Computed values

Formula	Symmetry	Method	Remark	Mean altermagnetic splitting in HSE06 [eV]
Fe3Ti2SiO10	P1, #1	a test of r2SCAN+U's magnetic order (no splitting calculated)	not an altermagnet	0.000
titanium ruthenium oxide (TiRuO4)	Cc, #9	HSE06	-	0.050
cobaltous bromide (CoBr2)	Pnnm, #58	HSE06	-	0.074
ytterbium protactinium oxide (YbPaO3)	Pnma, #62	a test of r2SCAN's magnetic order (no splitting calculated)	not an altermagnet, but too close in energy to one to be ranked	0.000
vanadium oxide (V25O32)	P1, #1	a test of r2SCAN+U's magnetic order (no splitting calculated)	not an altermagnet	0.000
calcium vanadium oxide (CaV5O7)	P2_1, #4	a test of r2SCAN+U's magnetic order (no splitting calculated)	not an altermagnet	0.000
manganese iron fluoride (MnFeF6)	P2_1/c, #14	a test of r2SCAN+U's magnetic order (no splitting calculated)	not an altermagnet	0.000
SrCa2LaNiFeNb2O12	Cc	HSE06	-	0.062